DFT results

* 4H-carborundum, La at the C position, 4H polytype, off-center La on the hexagonal C site, charge state -1, free-carrier scattering neglected, directionally averaged: r2SCAN + T-matrix and Boltzmann transport (remark: this method missed its lab check on dopants that give free carriers; the defect's scattering is probably a little low) threshold defect concentration (lowering the lattice thermal conductivity at 300 K by 10%) 9.9e+17 cm⁻³, threshold defect concentration (lowering the lattice thermal conductivity at 300 K by 50%) 2.2e+19 cm⁻³